First-principles data

PET-OMat-S (machine-learned potential) predicts that PdNi₃Si₄ (Pm) (under biaxial strain of +2% in the (001) plane) has an energy relative to the unstrained cell of 6.921 meV/atom and a mean in-plane stress, positive in tension of 4.155 GPa.
DFT (PBE) predicts that CuPt-ordered GaAlAs₂ (R3m) (+1.5% uniaxial strain parallel to [0001]) has a lowest optical phonon at the zone centre (negative if imaginary) of 67.29 cm⁻¹.